Crystal, Space group, Method, Result
tetragonal Ta₃VRu₂, P4/mmm, DFT-r2SCAN, resistivity times mean free path along worst axis 29.7 ×10⁻¹⁶ Ω m²
orthorhombic ZrTaMo, Imma, DFT-r2SCAN, resistivity times mean free path along worst axis 13.2 ×10⁻¹⁶ Ω m²
monoclinic Zr₃Pt₄Zn₂, C2/m, DFT-r2SCAN, resistivity times mean free path along worst axis 23.0 ×10⁻¹⁶ Ω m²
orthorhombic La₂ZnSe, Cmcm, r²SCAN+rVV10, resistivity times mean free path along worst axis 355 ×10⁻¹⁶ Ω m²
orthorhombic Pd₄TlSb₂As, Imm2, DFT-r2SCAN, resistivity times mean free path along worst axis 19.1 ×10⁻¹⁶ Ω m²
orthorhombic Fe₅Ni, Cmmm, DFT-r2SCAN, resistivity times mean free path along worst axis 11.2 ×10⁻¹⁶ Ω m²; spin polarisation of current 70 %
La2Fe, C2/m, DFT-r2SCAN, resistivity times mean free path along worst axis 36.3 ×10⁻¹⁶ Ω m²; spin polarisation of current 7 %
rhombohedral AuZnSn₂, R3m, DFT-r2SCAN, resistivity times mean free path along worst axis 9.44 ×10⁻¹⁶ Ω m²
CaY2Co, P4/mmm, DFT-r2SCAN, resistivity times mean free path along worst axis 384 ×10⁻¹⁶ Ω m²
tetragonal Pd₁₅ZnBi₄, P4/mmm, DFT-r2SCAN, resistivity times mean free path along worst axis 38.4 ×10⁻¹⁶ Ω m²
tetragonal VPdAsO, P4/nmm, DFT-r2SCAN, resistivity times mean free path along worst axis 66.0 ×10⁻¹⁶ Ω m²
monoclinic Sc₁₂C₅S, C2/m, DFT-r2SCAN, resistivity times mean free path along worst axis 188 ×10⁻¹⁶ Ω m²; spin polarisation of current -28 %